HISS+SOC gives the (010) surface of MgTe2 [Pnnm] (14.1 Å film) an ionization potential of 5.39 eV.

HSEsol gives AlCo₂YC [Cmcm, orthorhombic] a D(E) averaged from about 0.4 eV below to about 0.4 eV above EF of 0.372 states/eV per atom.

HISS gives a neutral Ti-site vacancy (V_Ti) (next to 1 Al, 1 Nb, 8 Ru and 4 Ti) in AlRu₆Nb₂Ti₃ [Pmm2, orthorhombic] (periodic cell with 24 atoms) (remark: doubtful: the average over energy may be far from the value at the Fermi level itself, and can even change the other way) a D(E) averaged from about 0.4 eV below to about 0.4 eV above EF of 0.211 states/eV per atom.

HISS predicts that Cu replacing Pt (Cu_Pt) in Zn₃Pt [Pm-3m, cubic] (1 out of 8) has a D(E) averaged from about 0.4 eV below to about 0.4 eV above EF of 0.235 states/eV per atom.

vdW-DF predicts that the (100) surface of CaRh2GaGe [P4/nmm] (8.3 Å film) has an E_vac − EF of 3.63 eV.

DFT (PBEsol) gives the (010) surface plane of GaSr₂SbP [P2₁/m, monoclinic] (film 8.8 angstroms in thickness) an ionization potential of 3.86 eV.

DFT-LDA predicts that Mg replacing Ga (Mg_Ga) (site 2 of 3) in AlGa₂Sb₃ [Pmm2, orthorhombic] (x_Mg = 12.5%) has a computed HOMO-LUMO gap of 0.000 eV.

r²SCAN+D3(BJ) gives Sn₂PdSc₃ [P4/mmm, tetragonal] an average volume per atom of 20.7 Å³ per atom.

r²SCAN+D3(BJ)-ATM predicts that TaPt9Cu2 [P4/mmm] has a D(E) averaged from about 0.4 eV below to about 0.4 eV above EF of 0.816 states/eV per atom.

DFT-LDA gives Nb replacing Hf (Nb_Hf) in AlHf₄P [I422, tetragonal] (1 out of 16) a D(E) averaged from about 0.4 eV below to about 0.4 eV above EF of 0.498 states/eV per atom.

r²SCAN+rVV10 gives the (001) surface plane of Al₁₂V [Im-3, cubic] (film 7.5 angstroms in thickness) an E_vac − EF of 4.22 eV.

DFT (PBEsol) predicts that Pt6Zn8Al [R-3] has a bulk modulus of 148 GPa.

SOGGA predicts that the (11-20) surface plane of NiPdIr₂ [R-3m, rhombohedral] (film 6.7 angstroms in thickness) (remark: doubtful: it includes the strain energy of another functional's geometry) has a surface energy of 2.96 J/m^2.

MACE-MPA-0 (machine-learned potential) predicts that a neutral Lu-site vacancy (V_Lu) (site 1 of 2) in AlScLu₂O₆ [R3, rhombohedral] (40-atom cell, μi = μi(pure element)) has an energy of formation of 11.78 eV.

HSE06 hybrid DFT gives the (010) surface plane of Al₃CuRu₂ [Cmmm, orthorhombic] (film 12.5 angstroms in thickness) a computed band gap of 0.00 eV.

HSE06 hybrid DFT gives MnCoGa [I4mm] a magnetic moment of 1.73 Bohr magnetons per atom.

r²SCAN+SOC gives AlY₂Mg [P4/mmm, tetragonal] a D(E) averaged from about 0.4 eV below to about 0.4 eV above EF of 0.656 states/eV per atom.

r2SCAN meta-GGA predicts that Bi replacing Te (Bi_Te) in CdCu₂GeSe₃Te [Cm, monoclinic] (1 out of 4) has a net spin magnetization integrated over the cell of 0.923 μ_B and a maximum atom-resolved spin moment of 0.169 μ_B.

r2SCAN meta-GGA gives Cs₂TeCl₄I₂ [I4/m, tetragonal] a length of lattice vector a of 8.038 Å and a cell length c of 10.53 Å.

r²SCAN+rVV10 predicts that ScGe₂BiTe₅ [R3m, rhombohedral] has a formation energy of -0.46 eV per atom.

vdW-DF-cx predicts that O replacing F (O_F) in PbPdF₆ [R-3, rhombohedral] (1 out of 24) (remark: doubtful: it includes the strain energy of another functional's geometry) has an energy of substitution of 2.64 eV.

HSE06 hybrid DFT gives Sn replacing Hf (Sn_Hf) in Zr₃HfN₂ [Cmmm, orthorhombic] (1 out of 4) a D(E) averaged from about 0.4 eV below to about 0.4 eV above EF of 0.343 states/eV per atom.

HSE06 hybrid DFT predicts that the (10-10) surface plane of MAX-phase GaTi₂N (film 5.2 angstroms in thickness) has a D(E) averaged from about 0.2 eV below to about 0.2 eV above EF of 0.421 states/eV per atom.

r2SCAN meta-GGA predicts that CdRbSbBr₃Cl₃ [P1, triclinic] has a bulk modulus of 13 GPa.